Simulation summary

low-density a-InGaZnO<sub>4</sub> model with ρ = 5.24 g·cm⁻³, O atom (bonded to 1 In and 2 Ga; 3.97 Å from the defect) at an O vacancy holding one H (charge -1; as H on metal; the missing O was bonded to 1 In and 2 Zn; nearest metals Zn at 1.9 Å, In at 2.4 Å, Zn at 2.8 Å, Ga at 3.2 Å and Ga at 3.4 Å) | LAK on r2SCAN geometries (remark: such values missed their lab check; a learned potential made the glass; metals trap two of the electrons, and in HSE06 such forms are almost never as stable as charge +1) | ¹⁷O quadrupole coupling constant (C_Q) 4.91 MHz
α-cristobalite SiO2(101) with 4.9 single silanols per nm², etch step (*O)3Si(OH) + HF(g) + H2O(g) → (*O)2SiF(OH) + *OH + H2O(g) (HF breaking the Si-O back bond, with H2O as the proton's relay), 1.63 nm² cell | r2SCAN+rVV10 | lower bound on ν‡, the imaginary frequency at the saddle point 65 cm⁻¹